Computed values

La3Ga8 [Immm] was studied in r2SCAN, where its enthalpy of formation equals -0.73 eV atom⁻¹.
Within r2SCAN, AgIrLa4 [F-43m, #216] is found to have an enthalpy of formation of -0.44 eV atom⁻¹.